{"formula": "a Ga vacancy near the interface of SiO2 on the polar faces of GaN", "case": "6.0 Å into the GaN from interface 1, the Ga face, (0001), of GaN against SiO2, at a site bonded to 4 N", "xc": "HSE", "remark": "one site in one model; this method missed its lab check", "isotropic part of the 14N hyperfine tensor at the atom with the largest spin, charge state -1 [MHz]": 19.1}